Compound	Symmetry	System	Theory	Result
rutile GeO2	P4_2/mnm, tetragonal	bands: hse06, direction: fastest, kelvin: 300, field: 100, length: 50	ensemble Monte Carlo (on r²SCAN's valleys corrected by HSE06)	electron vd,max 2.83 10⁷ cm/s; electric field to reach 90% of the maximum electron drift velocity 350 kV/cm; field strength at which the electron drift velocity vd peaks 510 kV/cm; relative decrease in electron velocity between the peak-velocity field and twice that field 30 %; electron vd (100 kV/cm) 1.62 10⁷ cm/s; average electron energy at 100 kV/cm 0.064 eV
BiHgSe	P-3m1, trigonal	-	r²SCAN+rVV10	volume per atom 32.3 Å^3/atom
Bi2ZnTiO6	R3, rhombohedral	-	HSE06, of the electrons alone, at long wavelengths	Δn 0.120; optical index n 2.323
YScO3	Ibca	-	Meep, on r²SCAN with the gap of HSE06	flat-lens zone efficiency at λ = 365 nm 56 %